| Crystal | Symmetry | Method | Remark | Energy of mixing from YB2 and YC2 in the P6/mmm structure [meV/atom] |
|---|---|---|---|---|
| YBC | P$\bar{6}$m2 | MACE-MPA-0 (machine-learned potential) | doubtful: the cell and its end members may not have kept one structure | -85.64 |